Calculated properties

Lu_Sr in monoclinic double perovskite Sr2CaMoO6 (1-in-8 replacement) was studied in r²SCAN+D3(BJ)-ATM, where its total spin moment per cell equals 0.999 μB and its largest local magnetic moment (spin contribution) equals 0.229 μB.
Within PBEsol, tetragonal Pt3Cu4 (I4/mmm) is found to have a formation enthalpy of -0.1 eV/atom.
Within GAM, the tetragonal Al2CO(110) surface (I-42d) (7.8-Å-thick slab) is found to have an ionisation energy of 4.9 eV.
Co8BC3 (C2/m) was studied in MACE-MPA-0 (machine-learned potential), where its G_VRH equals 57.91 GPa, its Hill-averaged Young's modulus equals 157.5 GPa, its maximum zone-centre vibrational frequency of the computational cell equals 606.0 cm⁻¹, its ν (Hill average) equals 0.360, its aggregate compressional wave velocity VP equals 5.830 km s⁻¹ and its vt (polycrystal) equals 2.727 km s⁻¹.
Within HSE06, neutral B_i in monoclinic Ag7Cu2 (C2/m) (calculated in a cell of 36 atoms) is found to have a near-Fermi-level density of states (DOS, window half-width ≈ 0.4 eV) of 0.219 states/eV per atom.
rhombohedral PtPdNi2 (R-3m) was studied in EAM (force field), where its atomic volume equals 13 Å³ per atom.
Within rVV10, Pt4SSe4Te3 (Pm) is found to have an atomic volume of 23 Å³ per atom.
Within HSE06, the (100) surface of Ca2Sc2Sb2P (I4/mmm) (4.8 Å film) is found to have a work function of 2.9 eV.